Computed values

We ran hybrid DFT (HSE06) on Mg on Si's site next to Ti on Si's site in 4H-SiC (P63mc) (4H polytype, charge -1, spin 1/2, on the quasi-cubic site of Si and the quasi-cubic site of Si, about C1 symmetry, nucleus: Ti with 4 C at 1.92 to 2.03 Å, part of the defect, 4.97 Å from the atom with the most spin) and found that its Voronoi spin population of the atom is 0.036 electrons and its N<sub>d</sub>↑ − N<sub>d</sub>↓ in the atom's PAW sphere is 0.037 electrons.